Calculated properties

HfO₂ (hafnium dioxide) (Pca2₁), V_O, lowest-energy structure taken separately for each charge / DFT (r2SCAN) (remark: the supercell may bias an open shell's anisotropy; not checked against measurements) / change in formation energy per unit tensile biaxial strain in the (001) plane for charge state +1 with the Fermi level at the valence band maximum: 39 meV/% / dE_f/dε (uniaxial stress ∥ [100], tensile ε > 0, q = +1, E_F = E_VBM): -2 meV/%
the gas-phase ion-pair formation e⁻ + InCl2(PH3) → InCl(PH3)⁺ + Cl⁻ + e⁻ / B2GP-PLYP-D3(BJ)//ωB97X-D3(BJ) (remark: not checked against measurements) / thermochemical onset at 0 K: 6.80 eV
clean NiO(100) surface, reaction Ni(acnac)* + Hacnac(g) → Ni(acnac)2* + H* (on O) (acnac = 4-iminopent-2-en-2-olate) at a top Ni atom (originally bonded to 5 O), surface area of 1.38 nm² per cell / r2SCAN+rVV10 (remark: not checked against measurements) / reaction energy ΔE for taking up the ligand: -1.88 eV
Si(100)-(2×1), with one H on each dimer atom, etch step (*Si)SiF3 + HF(g) + H2O(g) → *SiH + H2O(g) + SiF4(g) (HF breaking the last Si-Si back bond, with H2O as the proton's relay; once the site has reacted with 2 HF), 1.18 nm² cell / r2SCAN+rVV10 / new silicon–hydrogen bond length in the product: 1.48 Å
Al (Fm-3m), Cu on Al's site next to a vacancy of Al, in the lowest form on its migration path / DFT (r2SCAN) (remark: a rival form or path lies close; the same calculation in PBEsol missed its lab check) / relaxation volume: -9.9 Å3
cleavage of the Mo–O bond by HF in water for the MoO₂(OH)-OMoO₂OH cluster model of MoO₃, 3 extra explicit H2O, [etchant] = 1 M, incoming ligand coordinates to the metal first / ωB97M-V/SMD//B3LYP-D4 (remark: this method missed its lab check; the metal has fewer neighbors than in many solids, so may react far more easily than its film; the metal may hold too few waters; ωB97M-V's barriers on metals are below measured ones; forms with a further bridge, which can be much lower, were left out) / Δ‡G at 25 °C (greatest increase from the reactants or any preceding local minimum): 67.0 kJ mol⁻¹ / log10(k_Eyring/s⁻¹) per bond at 25 °C with 1 mol/L etchant: 1.1
the gas-phase reaction ZnCl(OMe) → ZnHCl + HCHO / PBE0-D3(BJ) (remark: not checked against measurements) / heat of reaction at 298 K (ΔH, negative if exothermic): 107.1 kJ mol⁻¹ / ΔrS(298 K, 1 bar): 134 J/(mol K)
As-doped wurtzite GaN (2.08% anion substitution), fully relaxed Ga₄₈N₄₇As supercell, single-domain / r2SCAN+rVV10 (remark: not checked against measurements) / elastic stiffness constant C11: 355 GPa / elastic stiffness constant C12: 133 GPa / elastic stiffness constant C13: 95 GPa / elastic stiffness constant C33: 394 GPa / elastic stiffness constant C44: 94 GPa